Crystal; Theory; Remark; Diffusion barrier of the Ta_RhV_Rh pair [eV]
volume diffusion of tantalum in rhodium; PBEsol; the same calculation in r2SCAN missed its lab check; 2.12